First-principles data

DFT-HSE06 predicts that Ag4Zn5Al (space group P4/mmm) (remark: doubtful) has a density of states N(E) averaged over approximately EF ± 0.2 eV of 0.212 states/eV per atom.
DFT-PBEsol gives V2Cu5Pd (space group P-4m2) a crystallographic density Dx of 8.936 g/cc, an average distance from each atom to its closest neighbor of 2.520 Å, a unit-cell parameter a of 3.756 Å, a lattice parameter c of 6.930 Å and an average of the 8 shortest interatomic distances from the Pd site of 2.612 Å.
DFT-PBEsol gives TiNi2Pd (space group P4/mmm) (remark: without LO-TO splitting) a highest phonon wavenumber at q = 0 (without LO–TO splitting) of 257 cm-1.
MN12-L gives TiPt2Al5 (space group I4/mmm) a density of states N(E) averaged over approximately EF ± 0.2 eV of 0.274 states/eV per atom.
PBEsol+SOC gives MnAu2In (space group Pmmm) a magnetic moment of 0.00 μ_B/atom.
DFT-r2SCAN gives Sc2InSe (space group R-3m) (-3% uniaxial strain along [11-20]) a density of states N(E) averaged over approximately EF ± 0.2 eV of 0.515 states/eV per atom, an average electron speed at the Fermi level of 4.166 10⁵ m/s, a ΔE vs. the undeformed cell of 4.906 meV/atom and a uniaxial normal stress (compression negative) of -2.394 GPa.
DFT-PBEsol predicts that Hf2O (space group P4_2/mnm) has a V/N of 15.1 A^3/atom.
SevenNet-0 (machine-learned potential) predicts that Ge2TiSnO6 (space group Fm-3m) has a ΔHf of -1.47 eV per atom.
WC predicts that gamma′-AlCo3 (spins parallel) has a magnetic moment of 0.95 μ_B/atom.
DFT-PBEsol predicts that BaIn2Te4 (space group I422) has a hole eff. mass (directional harmonic avg.) of 0.271 m_0.
DFT-PBEsol gives Ta7Ge (space group Pm-3) (on the lattice of V7Ge) a compression modulus of 557 GPa.
HSEsol gives BaSc2B2O7 (space group Cmcm) a computed minimum direct band gap of 6.506 eV.
DFT-PBEsol gives Ga2Al3P5 (space group R3m) (+3.6% uniaxial strain along [11-20], other dimensions held) a computed minimum direct band gap of 1.522 eV.
MACE-MPA-0 (machine-learned potential) predicts that Sc2GaAlN4 (space group I-4) (-1.5% uniaxial strain along [110]) has a V/N of 12.8 A^3/atom.
r2SCAN-L gives CaLu2O4 (space group Fd-3m) a CBM effective mass of 0.41 m_0.
DFT-r2SCAN gives MnAl12 (space group Im-3) (+1.5% biaxial strain in the (001) plane) a density of states N(E) averaged over approximately EF ± 0.4 eV of 0.282 states/eV per atom, a ΔE vs. the undeformed cell of 4.440 meV/atom and a direction-averaged in-plane stress σip (positive for tension) of 2.877 GPa.